Computed values

Compound	Symmetry	System	Method	Calculated band gap [eV]
rhombohedral In2Al3P4As(11-20) surface	R3m, No. 160	4.0 Å thin film	r²SCAN	2.3
trigonal GeSi5(11-20) surface	P3m1, No. 156	7.8 Å thick hydrogen-passivated film	HSE06@PBE	1.9